(110)-oriented Sr$_2$Sc$_2$O$_5$ surface (space group C2/m, #12), 7.7 Å thin film by SCAN -> electron affinity (EA) 0.77 eV